DFT results

Q: What does DFT (PBEsol) give for ordered Hf$_{1.5}$Ti$_{0.5}$Rh (P4mm) (-1.5% biaxial strain in the (001) plane) (remark: without LO-TO splitting)?
A: The top zone-centre optical mode is 271 cm-1.